Calculated properties

Crystal & Space group & Case & Functional & Remark & Result \\
\hline
NH$_{2}$OH-induced Ta-O bond rupture in the TaO(OH)$_{2}$-OTaO(OH)$_{2}$ cluster model of Ta$_{2}$O$_{5}$ in aqueous media with the reagent's O as the donor atom & - & microsolvated by 3 extra waters, 1 mol/L etchant, metal binds the entering ligand first & PBE0-D3(BJ)/SMD//B3LYP-D4 & this method missed its lab check; includes the metal's uptake of water; the metal may hold too few waters; forms with a further bridge, which can be much lower, were left out & reactant-complex free energy at 25 °C, referenced to the free reactants -60.0 kJ mol⁻¹; Gibbs free energy of the first transition state (Ta-O bond formation and H transfer) relative to the separated reactants at 25 °C -50.2 kJ mol⁻¹; Gibbs free energy of the first intermediate (bond intact, new non-water ligand on the metal) relative to the separated reactants at 25 °C -85.3 kJ mol⁻¹; Gibbs free energy change from the isolated reactants to the second transition state (hydrogen transfer) at 25 °C -57.1 kJ mol⁻¹; relative free energy of the bond-intact second intermediate bearing a new non-aqua ligand on the metal (25 °C, sum of isolated reactants set to zero) -60.8 kJ mol⁻¹; relative Gibbs energy of TS3 (Ta-O scission, 25 °C, separated reactants = 0) -28.7 kJ mol⁻¹ \\
H–Si(100)(2×1) with one Si–H bond per dimer atom & - & band of the antisymmetric C-H stretch of CH3 bonded to C (2 modes per cell) at the reacting site after the step Si-H* + Ru(EtCp)(dmpd) → Si-Ru(EtCp)* + Hdmpd (dmpd = 2,4-dimethylpentadienyl), cell covering 1.2 square nanometres & r2SCAN+rVV10 & the product may have lower forms & intensity-weighted band center in the harmonic approximation 3095 cm-1; anharmonic wavenumber estimated from a Morse potential 2966 cm-1; harmonic frequency with H replaced by D 2292 cm-1 \\
amorphous InGaZnO$_{4}$ slab bearing 6.9 OH per square nanometer of surface & - & band of the Si-O stretch of O bonded to Ga and Si (mixed with the Ga-O stretch of O bonded to Ga and Si; one mode per cell) at the reacting site before the step O-H* + O-SiH2(NHtBu)* → (O)2SiH2* + tBuNH2 (earlier: SiH2(NHtBu)2 binds at O-H and loses NHtBu as tBuNH2), cell covering 1.2 square nanometres & r2SCAN+rVV10 & not checked against measurements; one small patch, and a learned potential made the glass & surface-normal component of the infrared intensity per cell 11 km/mol \\
2H-MoS2 (P63/mmc) with F on 6.25% of the S sites (2.3×10²¹ cm⁻³) & - & bulk layered crystal, periodic array of neutral dopants, at the undoped r2SCAN+rVV10 lattice, site symmetry m, no spin-orbit coupling & LAK on r2SCAN+rVV10 geometries & not checked against measurements; another form is close in energy, and other methods may prefer it & computed majority-spin in-gap impurity band centroid above the valence band edge 0.13 eV; computed low-energy edge of the spin-majority impurity band (IB) in the forbidden gap, measured from the VB top 0.00 eV; computed in-gap impurity band (IB) upper edge for majority spin (VBM = 0) 0.30 eV; occupation of the spin-up (majority) impurity band in the bandgap 100 %; weight of the majority-spin in-gap impurity states on the F site 6 %; contribution from the neighbours of F to the impurity band in the band gap (majority spin) 75 % \\
single Nb atom on Te-deficient freestanding monolayer 1H-MoTe$_{2}$, one Te atom removed from the top surface & - & - & HSE06+rVV10 on r2SCAN+rVV10 geometries & the same calculation in r2SCAN+rVV10 missed its lab check; the top is a crossing of two electronic states & energy at the top of the pass-through barrier, relative to the atom far from the sheet -2.99 eV; energy of the penetration transition state referenced to the adatom on the pristine sheet -0.68 eV \\
monoclinic HfO$_{2}$ & P2$_{1}$/c, #14 & H$_\text{i}$-Ca$_\text{Hf}$ pair, charge 0, spin 1/2, about C1 symmetry, nucleus: O with 3 Hf at 2.10 to 2.15 Å and 1 O at 2.31 Å, 2.31 Å from the atom with the most spin & HSE06 & this charge is never the stable one & PAW-sphere p spin population of the atom 0.281 electrons \\
BAs & F$\bar{4}$3m, #216 & (111)-oriented surface, 19.3 Å slab exposing B on one surface and As on the other, cut between planes 2.07 Å apart, 3.38 × 5.86 Å reconstructed surface mesh & r²SCAN & may depend on the slab's thickness & electron work function (on the side cut with B outermost) 5.86 eV; electron work function (on the side cut with As outermost) 5.39 eV \\
aqueous cleavage of the Si-O bond of Si(OH)3-OSO2OH (a cluster model of SiO2 in sulfuric acid) by H2PO4⁻ & - & associative pathway, 3 additional explicit waters, etchant concentration 1 mol/L & ωB97M-V/SMD//B3LYP-D4 & this method missed its lab check & ΔE$_{elec}$ of the reactant complex vs. separated reactants -126.7 kJ mol⁻¹; electronic energy of transition state 1 (silicon–oxygen bond formation) referenced to the infinitely separated reactants -100.8 kJ mol⁻¹; electronic energy of INT (adduct) relative to infinitely separated reactants -119.6 kJ mol⁻¹; electronic energy of the second transition state (Si–O bond breaking) with respect to the isolated reactants -112.4 kJ mol⁻¹; relative electronic energy of the product complex (separated reactants set to zero) -145.5 kJ mol⁻¹ \\
the aqueous cleavage of the In-O bond of InF2(H2O)-OIn(OH)2(H2O) (a cluster model of In2O3) by HF2⁻ & - & 3 further explicit waters, etchant at 1 mol/L, a path on which the metal first binds the new group & LC-ωPBE-D3(BJ)/SMD//B3LYP-D4 & this method missed its lab check; in ωB97M-V/SMD it lies below a neighboring minimum, so is no barrier from that side; includes the metal's uptake of water; the metal may hold too few waters; forms with a further bridge, which can be much lower, were left out & ΔG(separated reactants → TS3) at 25 °C with 2 H transfers in TS3 -49.9 kJ mol⁻¹ \\
gaseous InCl3(NCMe) & - & name: (acetonitrile)trichloroindium & binary-encounter-Bethe (BEB) theory on G0W0 levels//ωB97X-D3(BJ) & this method missed its lab check & maximum total electron-impact ionization cross section 20.6 Å² \\
bare Ta(110) & - & ordered monolayer of the thiol C11H25NS (R-SH → RS* + ½ H2, R = 11-aminoundecyl), 5.21 molecules per nm², 2 per cell & BEEF-vdW on rev-vdW-DF2 geometries & this kind of calculation missed its lab check; such changes were mostly too negative & work-function modification Δϕ due to the coating -2.04 eV \\
bare Ir(111) & - & ordered monolayer of the phosphonic acid C11H25O3P (R-PO(OH)2 → RPO3H* + ½ H2, R = undecyl), 3.93 molecules per nm², 1 per cell & BEEF-vdW on rev-vdW-DF2 geometries & this kind of calculation missed its lab check; such changes were mostly too negative & work-function modification Δϕ due to the coating -1.89 eV \\